First-principles data

r2SCAN+rVV10 predicts that Lu3TeSe2H3 (R32, rhombohedral) (remark: doubtful: it includes the strain energy of another functional's geometry) has an E_mix (ref. LuTeH and LuSeH, both P-6m2) of 26.61 meV per atom.